Calculations on the (101̄0) surface of trigonal KRhSe₂ (potassium rhodium selenide) (P3̄m1, #164) (9.9-Å-thick slab) with HISS+SOC yield a calculated bandgap energy of 1.56 eV.

Calculations on a Mo_Pd center in cubic PdSe₂ (site fraction 1/8) with r2SCAN+SOC (remark: doubtful: it includes the strain energy of another functional's geometry) yield a substitutional energy of -0.22 eV.

Calculations on Cu6Ru6NbIr3 (P3m1) with DFT (LDA) yield a density of states within about 0.4 eV of the Fermi energy of 0.809 states/eV per atom.

Calculations on tetragonal Ni₅SnSe₂ (nickel tin selenide) (I4/mmm, #139) with DFT (LDA) (remark: without LO-TO splitting) yield a highest Γ-point phonon frequency of 295 cm-1.

As measured, Pd (fcc, Fm-3m) has a mean surface energy of 2.1 J/m². Calculations on the rhombohedral Pd (0001) surface (R3̄m, #166) (13.6-Å-thick slab) with MS1 yield a surface energy per unit area of 1.41 J/m2.

With DFT-HSE06, we obtain for the trigonal Ga₃N₂P (112̄0) surface (P3m1, #156) (10.2-Å-thick slab) an ionization energy of 5.03 eV.

With DFT-r2SCAN, we obtain for the (112̄0) surface of trigonal SrYPt₂P₂ (strontium yttrium platinum phosphide) (P3̄m1, #164) (8.2-Å-thick slab) a mean distance to the closest neighbouring atom of 2.547 Å, a geometric slab thickness excluding atomic radii of 6.380 Å and a shortest interatomic contact of 2.313 Å.

Calculations on Bi substituting for Se (next to 1 Sn and 2 Ta) in a sheet of TaSnSSe3 (16.7% Bi) with DFT-HSE06 yield a density of states within about 0.4 eV of the Fermi energy of 0.208 states/eV per atom.

With DFT-PBEsol, we obtain for rhombohedral ordered Si₀.₅Ge₀.₂₅Sn₀.₂₅ (R3̄m, #166) a density of states within about 0.4 eV of the Fermi energy of 0.077 states/eV per atom.

Calculations on Co2Hf3Si4 (C2/m) with MACE-MPA-0 (machine-learned potential) yield a GH of 93.38 GPa, a Hill-averaged Young's modulus of 237.7 GPa, a Voigt-Reuss-Hill Poisson ratio ν_VRH of 0.273, a polycrystalline P-wave velocity of 5.625 km s⁻¹, a transverse elastic wave velocity in the polycrystal of 3.145 km s⁻¹ and a θD from elastic constants of 423.0 K.

Calculations on the (010) surface of CuGeNO (Pmc21) (13.5 Å film) with PBEsol+D3(BJ) (remark: doubtful: it includes the strain energy of another functional's geometry) yield a surface energy per unit area of 1.52 J/m2.

Calculations on tetragonal intermetallic CaCu₂Al₂ (I4/mmm, #139) with DFT-HSE06 yield a calculated bandgap energy of 0.00 eV.